Crystal  Symmetry  Case  Functional  Remark  Result
amorphous In-Ga-Zn oxide (In:Ga:Zn = 5:1:6)  -  O atom (neighbours Zn at 2.00 Å (which has 4 O), Zn at 2.19 Å (5 O), In at 2.19 Å (6 O), In at 2.21 Å (6 O)), defect-free, quenched sample 3, 1 eV broadening, energy scale calibrated to ZnO's measured peak  LAK with a full core hole on r2SCAN geometries  such values missed their lab check; a learned potential made the glass  O K-edge absorption threshold (taken at a cross-section of 0.25 Mb) 531.60 eV; center of gravity of the O K-edge absorption from 528 to 548 eV 537.84 eV; O K-edge XAS peak position (1st of 2 peaks) 534.2 eV; O K-edge absorption peak energy (2nd of 2 peaks) 537.6 eV
single gas-phase pair of neutral Sb atoms  -  ΔE = E_pair − ΣE_atom, lowest electronic state identified  scalar-relativistic Hartree-Fock  not checked against measurements  V(r = 0.35 Å) 9533.5 eV; V(r = 0.4 Å) 6669.7 eV; V(r = 0.45 Å) 4855.5 eV; V(r = 0.5 Å) 3611.4 eV; V(r = 0.6 Å) 2054.6 eV; V(r = 0.7 Å) 1208.9 eV
β-Ga2O3 film (C2/m phase, (001) orientation, free-standing, 5 cation layers)  -  Miller indices referred to a 12.2 × 3.0 × 5.8 Å cell, clean surface  r2SCAN on r2SCAN+rVV10 geometries  not checked against measurements  surface energy per unit area (mean of both faces) 1.6 J/m^2; energy relative to the bulk β (C2/m) phase 361.2 meV per cation; vacuum-level difference ΔE_vac between the two sides (absolute value) 0.15 eV
gas-phase reaction LuMe3 → LuMe2 + Me  -  -  CCSD(T)//PBE0-D3(BJ)  not checked against measurements  bond dissociation enthalpy (BDE) at 298 K 275.5 kJ mol⁻¹
a-InGaZnO4 obtained at a quenching rate of 270 K ps⁻¹  -  In atom (neighbours O at 2.16, 2.20, 2.21, 2.28 and 2.47 Å; H at 1.73 Å; nearest metal Zn at 2.81 Å; 1.73 Å from the defect) at an O vacancy holding two H (charge 0; as two H on metals; the missing O was bonded to 1 In, 1 Ga and 2 Zn; nearest metals Ga at 1.9 Å, Zn at 2.1 Å, Zn at 3.1 Å, In at 3.3 Å and In at 3.4 Å)  HSE06 on r2SCAN geometries  such values missed their lab check, which had only other elements; a learned potential made the glass; includes a lasting rearrangement of the glass  ¹¹⁵In quadrupole coupling C_Q (eQV_zz/h) -412 MHz; electric-field-gradient (EFG) asymmetry η 0.75
Al  Fm-3m  Ti-P pair (Ti on Al's site and P on Al's site), 108-site supercell  PBEsol on rescaled r2SCAN geometries  not checked against measurements; takes r2SCAN's k-mesh correction, which is too large for this functional; only an order of magnitude, with no vibrational entropy  base-10 logarithm of the mass-action constant for pair formation at 100 °C (dilute solution, concentrations per host atom) 3.3; base-10 logarithm of the mass-action constant for pair formation at 400 °C (dilute solution, concentrations per host atom) 2.5
strained Si0.5Ge0.5(001)-(2×1):H, lattice-matched in plane to Si (−2.0%), with the reaction site excluded from the H coverage  -  reaction Si2H6(g) → SiH3* + SiH3* (dissociative adsorption) at the two atoms of one dimer (bare Si and bare Si), cell cross-section 2.36 nm² parallel to the surface  transition-state theory on r2SCAN+rVV10  this method missed its lab check on barriers; a lower path may exist; one random arrangement of the alloy  log₁₀ of the first-order rate constant for reaction from the adsorbed state, in s⁻¹, at 800 °C 9.5; log₁₀ of the first-order rate constant for reaction from the adsorbed state, in s⁻¹, at 1000 °C 9.9
aluminum boride (AlB2)  P6/mmm  (10-11) single crystal, in-plane transport perpendicular to [-12-10], fully diffuse surface scattering (p = 0)  r2SCAN + a Boltzmann size-effect model  not checked against measurements; its bulk resistivity comes from a calculation that missed its lab check  ρ(295 K) of a square wire, w = h = 5 nm 16.9 μΩ cm; ρ(295 K) of a square wire, w = h = 10 nm 10.7 μΩ cm; ρ(295 K) of a square wire, w = h = 20 nm 7.29 μΩ cm
anatase TiO2 with 4 La for Ti and 2 O vacancies in 8 formula units  -  lowest arrangement found, stress-free, space group P21/c, the ideal anatase cell's axes a ≤ b, single domain at 0 K and fixed strain  r2SCAN+rVV10 with PBEsol's Born charges and ε∞  this method missed its lab check; the anatase cell is probably only metastable; the anatase cell is partly reconstructed  relative permittivity εr in the b direction from the D–E chord between ±1 MV/cm 15.3; b-axis polarisation at 1 MV/cm relative to zero field 1.26 μC/cm2; Wst (1 MV/cm, E ∥ b) 0.63 J/cm³
Sc(C2H4)I2 adsorbed on the Al/Sc termination of Al3Sc(111)  -  -  RPBE//rev-vdW-DF2  the same calculation in rev-vdW-DF2 missed its lab check  ΔE_form (ref. Sc(s), CH4(g), HI(g), H2(g)) -2.13 eV
isolated neutral N–Cu diatomic system  -  classical trajectories on the repulsive branch of the lowest potential curve found, N impinging on stationary Cu, laboratory impact energy  scalar-relativistic r2SCAN  not checked against measurements  nuclear stopping cross section at 122 eV 72.5 eV Å²; nuclear stopping cross section at 366 eV 124 eV Å²; nuclear stopping cross section at 1220 eV 205 eV Å²; nuclear stopping cross section at 3661 eV 263 eV Å²
h-BN  P63/mmc  vacancy of B next to interstitial H, at the measured lattice, charge -1, C2v symmetry  HSE06  -  length of the defect's H-N bond 1.021 Å; H···N distance from the defect H atom to the nearest acceptor it points toward 1.862 Å
thermal atomic layer deposition of Al3Ti from TiF4 followed by Al(CH3)3 on the Al-terminated Al3Ti(110) surface  -  doses: 10 Pa for 2 s then 100 Pa for 10 s, with 5 s purges  a mean-field microkinetic model on optB88-vdW//rev-vdW-DF2 (worse than guessing on published processes)  this model missed its lab check; saturation is unsure, as dense layers rebuild the surface; the cycles deposit an excess of the co-reactant's metal, with solid C favoured; the co-reactant alone keeps depositing its own metal  net growth per cycle (GPC) of Al at 400 °C 2.9 atoms/nm²; net growth per cycle (GPC) of Ti at 400 °C 0.00 atoms/nm²
isolated neutral Ne–Sb diatomic system  -  lowest-lying state found, classical elastic scattering, repulsive part of the interaction, vs. relative kinetic energy  scalar-relativistic LDA  not checked against measurements  MTCS at 100 eV 3.42 Å²; MTCS at 300 eV 2.07 Å²; MTCS at 1000 eV 1.01 Å²; MTCS at 3000 eV 0.476 Å²
gas-phase dissociation tBuCOOH → tBu + HOCO  -  parent molecule: pivalic acid  B2GP-PLYP-D3(BJ)//ωB97X-D3(BJ)  not checked against measurements  BDE(0 K) 3.76 eV
hydroxylated monoclinic HfO2(-111), with 2.3 terminal OH and 2.3 bridging OH per nm²  -  band of the O-H stretch of hydrogen-bonded OH bonded to two Hf (the lower in wavenumber of 2 such; one mode per cell) at the reacting site after the step O-H* + HfI4 → O-HfI3* + HI, 1.3 nm² cell  r2SCAN+rVV10  such values missed their lab check in r2SCAN+rVV10; the product may have lower forms; rough for a hydrogen-bonded group  0→1 transition wavenumber (Morse oscillator estimate) 2642 1/cm